Compound & Symmetry & System & Method & Remark & Result \\
\hline
3C-gallium phosphide & - & interstitial Al, net charge +1 per defect, number density 1 x 10^20/cm^3, scattering by free charge carriers excluded & HSE06 (partly with r2SCAN force constants) + T-matrix and Boltzmann transport & the same calculation in r2SCAN missed its lab check on dopants that give free carriers; the defect's scattering is probably a little low; may not be converged in the phonon mesh & lattice thermal conductivity at 200 K 51.7 W/(m K); lattice thermal conductivity at 400 K 28.1 W/(m K); lattice thermal conductivity at 600 K 20.2 W/(m K) \\
reaction CHCCHCHCHCCH* + O* → CHCCHCHCHCC* + OH* on the Rh(100) surface & - & - & rev-vdW-DF2 & - & C-H distance in the transition state (breaking bond) 1.37 Å; H-O distance in the transition state (forming bond) 1.36 Å; magnitude of the transition state's imaginary frequency (rigid slab) 1717 cm-1; net Bader charge on the adsorbate in the transition state -1.34 e; zero-point correction to the forward barrier -0.13 eV \\
fluorinated rutile SnO2(110), with 4.7 terminal F and 4.7 bridging F per nm² & - & surface F atom (bonded to Sn, and to Mo of the adsorbate; level with the adsorbate-free surface's top heavy atom) beside reacted MoO2Cl2 (turned into Cl2FMoO2 (with F from the slab, on F and Sn)), coverage 0.78 per nm² & r2SCAN on r2SCAN+rVV10 geometries & other products may be lower & Bader charge of F (ground state) -0.73 e; Bader charge of F (with the core hole, counting its charge) -0.01 e \\
amorphous multicomponent oxide with In, Ga and Zn cations in a mole ratio of 2:1:3 & - & O atom (bonded to 1 In, 2 Ga and 1 Zn; 3.34 Å from the defect) at interstitial H (charge -1; as H on metal; nearest metals Zn at 1.7 Å, In at 1.9 Å, Zn at 2.9 Å, Zn at 3.4 Å and Ga at 3.5 Å) & r2SCAN & not checked against measurements; a learned potential made the glass; usually not the lowest form at this charge; includes a lasting rearrangement of the glass; without the cell's charged background, about 0.2 eV higher per unit of positive charge; with the core hole its sign may differ & initial-state O 1s binding-energy shift (relative to its element's mean in the defect-free film) 0.23 eV; initial-state O 1s binding-energy shift (relative to the same atom without the defect) -0.05 eV \\
YAG (YAG) & Ia-3d & Y-site Cd & DD-RSH-CAM & a further charge may be stable; this method missed its lab check & lowest stable charge -1 e \\
α-aluminum oxide & - & complex of Al-site Mg and Al-site Mg, charge +1, spin 3/2, about C1 symmetry, nucleus: O with 4 Al at 1.87 to 2.04 Å, 2.49 Å from the atom with the most spin & r2SCAN on HSE06 geometries & the ground state is unsure; in a test radical the isotropic part was over 25% off the all-electron value & isotropic ¹⁷O hyperfine coupling a -8.44 MHz; axial ¹⁷O hyperfine coupling b (A∥ = a + 2b) -9.68 MHz \\
ZnEt2 adsorbed on β-Si3N4(0001) with 6.0 Cl and 6.0 NH per nm² & - & molecular adsorption, coverage 0.67 nm⁻² & r2SCAN+rVV10 & at best metastable, as a reacted form is lower in r2SCAN+rVV10 & deformation energy of the surface 0.00 eV; deformation energy of the adsorbate 0.01 eV; interaction energy of the deformed adsorbate and surface -0.43 eV; nonlocal dispersion term of the adsorption energy -0.30 eV \\
Ga-for-Si substitution near the SiO2/Si3N4 interface & - & mixed N/O coordination (1 N, 3 O), 1.1 Å inside a-SiO2 from interface 2 & HSE06 & one site in one model & net spin moment (charge state 0) 1 μB; length of the Ga atom's shortest bond, to O (charge state 0) 1.790 Å; intrinsic atomic orbital (IAO) charge of the Ga atom (charge state 0) 1.14 e; largest Hirshfeld spin of one atom, on N (charge state 0) 0.61 μB \\
Pd-substituted TaSi2(10-12) (Si-terminated, one Si → Pd, site depth 4.2 Å) & - & - & rev-vdW-DF2 & - & height of Pd above the clean surface's top atoms -4.05 Å; displacement of Pd from the lattice site 0.12 Å; distance from Pd to the nearest Si 2.50 Å; distance from Pd to the nearest Ta 2.72 Å; Bader charge of Pd -0.84 e; largest displacement of a host atom 0.24 Å \\
the reaction SiHI3* → SiI3* + H* on Si-terminated Mo5Si3(110) & - & - & optB88-vdW//rev-vdW-DF2 & not checked against measurements & reaction energy (each species adsorbed separately) -1.49 eV \\
hydrogenated a-SiC containing 42 atom % H (Si40C44H60 supercell) & - & reaction Si-H + HBr → Si-Br + H2 of one molecule with one Si-H bond, r(Si–H) = 1.49 Å, one bond selected for low E_TS, attacked Si CN = 1 (H) + 3 (C), leaving H CN = 1 (Si) & r2SCAN on r2SCAN+rVV10 geometries & the same calculation in r2SCAN+rVV10 missed its lab check on reaction energies; the glass is a bond-switching model & reaction energy (from the free gas and the empty glass, with the by-product removed to the gas, negative if favourable) -0.48 eV \\
Ge(100)-(2×1):H with one H bonded to each Ge of every dimer & - & band of the N-C stretch of CH2 bonded to C and N (mixed with the N-C stretch of CH3 bonded to N; the higher in wavenumber of 2 such; one mode per cell) at the reacting site after the step Ge-H* + Hf(NEtMe)4 → Ge-NEtMe* + HfH(NEtMe)3, computational cell 1.3 nm² in area & PBEsol & the product may have lower forms & mean length of the stretching bonds 1.455 Å \\
SiH2I2* → SiHI2* + H* on the Si-terminated NbSi2(10-12) surface with 7.8 CH3/nm² preadsorbed & - & slab area 1.53 × 10⁻¹⁴ cm² per cell & harmonic transition-state theory on rev-vdW-DF2 & this method missed its lab check on clean surfaces' barriers; the surface itself rearranges; the layer rearranges into a higher form than its reference, and a lower one may exist; an adsorbate has partly split; may include a further rebuilding of the surface & log10 of the backward rate constant in s⁻¹ (300 °C, per site at unit coverages) -0.3 \\
gaseous Zn(CH2SiMe3)Cl & - & name: chloro(trimethylsilylmethyl)zinc & G0W0@ωB97X-D3(BJ)//ωB97X-D3(BJ) & - & binding energy of occupied level 1 (counted from the highest, with levels of like energy grouped) 10.1 eV \\
α-cristobalite SiO2(101) with a single-silanol density of 4.9 nm⁻² & - & reaction Zn-O-H* + AlMe3 → Zn-O-AlMe2* + CH4 (next cycle's ligand exchange; following O-H* + ZnMe2 → O-ZnMe* + CH4 and then O-ZnMe* + H2O → O-Zn(OH)* + CH4; the grafted Zn is bonded to one O and one OH of the surface), simulation box cross-sectional area: 1.63 nm2 & r2SCAN+rVV10 & - & highest occupied level of the slab (before the step, relative to vacuum) -7.45 eV; lowest unoccupied level of the slab (before the step, relative to vacuum) -1.85 eV; change in the cell's outward dipole (at the transition state, from the surface before the step) 0.15 e Å \\
amorphous In-Ga oxide (In:Ga = 1:2) & - & Ga atom (bonded to 5 O; 3.25 Å from the defect) at an O vacancy holding two H (charge 0; as two H on metals; the missing O was bonded to 3 Ga; nearest metals Ga at 1.9 Å, Ga at 2.3 Å, Ga at 2.7 Å, Ga at 3.0 Å and Ga at 3.3 Å) & r2SCAN & such values missed their lab check; a learned potential made the glass; includes a lasting rearrangement of the glass & quadrupole coupling C_Q of ⁷¹Ga 11.3 MHz; field-gradient asymmetry η 0.48 \\